DFT results

compound & symmetry & system & theory & remark & result \\
\hline
O interstitial in amorphous Ga-Zn-O (Ga:Zn = 1:1) & - & at a site where it rests at charge 0 as a peroxide ion, with O bonded to Ga at 1.92 Å, Ga at 1.93 Å, and O bonded to Zn at 2.04 Å, Zn at 2.13 Å & HISS & a learned potential made the glass; not checked against measurements, and a related check on crystals missed; one site in one model; may include the glass's own relaxation; includes a lasting rearrangement of the glass & E$_{CBM}$ - E(−2/0) 1.88 eV; E(−2/0) - E$_{VBM}$ 1.88 eV \\
H_i in a-In-Sn-Zn-O (In:Sn:Zn = 3:1:2) & - & mean over sites & HISS & a learned potential made the glass; not checked against measurements; some of its traps are shallow in r2SCAN, and may ionise in a larger cell & E$_{CBM}$ - E(−1/+1) -0.60 eV; depth of the ε(+1/-1) transition level below the CBM, after any downhill hop at each charge -0.62 eV \\
oxygen interstitial in low-density a-InGaZnO$_{4}$ with a density of 5.53 g cm⁻³ & - & at a site where it rests at charge 0 as a peroxide ion, with O bonded to Zn at 2.00 Å, In at 2.16 Å, and O bonded to Zn at 2.06 Å, Zn at 2.11 Å, In at 2.28 Å & r²SCAN & a learned potential made the glass; not checked against measurements, and a related check on crystals missed; the RPA puts such levels lower in energy; one site in one model; includes a lasting rearrangement of the glass & E$_{CBM}$ - E(−2/0) 0.80 eV \\
O_i in a-In-Ga-Zn-O (In:Ga:Zn = 2:1:2) & - & at a site where it rests at charge 0 as a peroxide ion, with O bonded to Ga at 2.12 Å, In at 2.23 Å, and O bonded to Ga at 1.94 Å, Zn at 1.97 Å & DD-PBE0 & a learned potential made the glass; not checked against measurements, and a related check on crystals missed; one site in one model & E$_{CBM}$ - E(−2/0) 1.32 eV; E(−2/0) - E$_{VBM}$ 1.89 eV \\
single H substituting for one O in amorphous In–Sc oxide of composition In:Sc = 5:1 & - & mean over sites & HSE & a learned potential made the glass; not checked against measurements; the RPA puts such levels lower in energy; some of its traps are shallow in r2SCAN, and may ionise in a larger cell; leaves out sites that trap nothing; at some sites another trap is over 1 eV lower & E$_{CBM}$ - E(−1/+1) -0.83 eV; depth of the ε(+1/-1) transition level below the CBM, after any downhill hop at each charge -0.96 eV \\
H interstitial in amorphous In-Ge-O (In:Ge = 5:1) & - & 155-atom sample no. 3 & DD-PBE0 & a learned potential made the glass; not checked against measurements & thermodynamic transition level (+1/-1) below E$_{C}$ (most favorable site per charge state, only hydride configurations at q = -1) -0.78 eV; CTL (+1/-1) depth from the CBM, most stable site at each charge -0.37 eV \\
H_i in a-In-W-Zn-O (In:W:Zn = 3:1:2) & - & 155-atom sample no. 6 & DD-PBE0 & a learned potential made the glass; not checked against measurements & thermodynamic transition level (+1/-1) below E$_{C}$ (most favorable site per charge state, only hydride configurations at q = -1) 0.19 eV; CTL (+1/-1) depth from the CBM, most stable site at each charge 0.64 eV \\
F on O's site in amorphous In-Ga-Zn oxide (In:Ga:Zn = 1:4:1) & - & at an O site originally bonded to Ga at 1.82 Å, Ga at 2.03 Å, Ga at 2.18 Å, In at 2.34 Å & DD-PBE0 & a learned potential made the glass; not checked against measurements; one site in one model & E$_{CBM}$ - E(−1/+1) 0.23 eV \\
amorphous gallium zinc oxide (1:2 Ga:Zn) with one O replaced by F & - & at an O site originally bonded to Zn at 1.95 Å, Zn at 1.97 Å, Zn at 2.00 Å, Zn at 2.02 Å & DD-PBE0 & a learned potential made the glass; not checked against measurements; one site in one model; one of its charges may have a lower form; includes a lasting rearrangement of the glass & E$_{CBM}$ - E(−1/+1) -0.56 eV \\
O vacancy holding two H in amorphous In-Ga oxide (In:Ga = 1:5) & - & mean over sites & HSE06 (relaxed in HSE06) & a learned potential made the glass; not checked against measurements; the RPA puts such levels lower in energy & E$_{CBM}$ - E(0/+2) -0.04 eV; depth of the ε(+2/0) transition level below the CBM, after any downhill hop at each charge -0.03 eV \\
monoclinic ZrO$_{2}$ & P2$_{1}$/c & Ta on the Zr site & HSE & spin-orbit coupling matters here, and is left out; less sure for a partly filled d or f shell; a lower state may be missing; the host's gap may be too narrow; this method missed its lab check & E$_{CBM}$ - E(−1/0) 0.28 eV \\
amorphous indium gallium oxide (3:1 In:Ga) with one O replaced by Cl & - & at an O site originally bonded to In at 2.15 Å, In at 2.16 Å, In at 2.17 Å, In at 2.21 Å & HISS & a learned potential made the glass; not checked against measurements; one site in one model; one of its charges may have a lower form; includes a lasting rearrangement of the glass & E$_{CBM}$ - E(−1/+1) -0.93 eV \\
one H substituting for O in amorphous Ga-Sn-Zn oxide (Ga:Sn:Zn = 1:2:4) & - & mean over sites & r²SCAN & a learned potential made the glass; not checked against measurements; the RPA puts such levels lower in energy; some of its traps are shallow in r2SCAN, and may ionise in a larger cell; at some sites another trap is over 1 eV lower & E$_{CBM}$ - E(−1/+1) -0.57 eV; depth of the ε(+1/-1) transition level below the CBM, after any downhill hop at each charge -0.73 eV \\
WO$_{3}$ & P2$_{1}$/c & B in an interstitial position & HSE & a lower state may be missing; a less sure level; not converged with the cell's size; may be too deep; the host's gap is unsure; this method missed its lab check & E$_{CBM}$ - E(+1/+2) 0.25 eV \\
V_O in amorphous In-Ga-O (In:Ga = 1:2 at. ratio) & - & 180-atom sample no. 4 & HSE & a learned potential made the glass; not checked against measurements; the RPA puts such levels lower in energy & CTL (+2/0) depth from the CBM, most stable site at each charge -0.27 eV \\
V_O in amorphous In-Al-O (In:Al = 2:1 at. ratio) & - & mean over sites & DD-PBE0 & a learned potential made the glass; not checked against measurements; leaves out sites that trap nothing, so probably too deep for the whole film; some of its traps are shallow in r2SCAN, and may ionise in a larger cell & E$_{CBM}$ - E(0/+2) 0.18 eV; depth of the ε(+2/0) transition level below the CBM, after any downhill hop at each charge 0.12 eV; trap depth of ε(+2/0) below the CBM, no hop between the two charge states 0.54 eV \\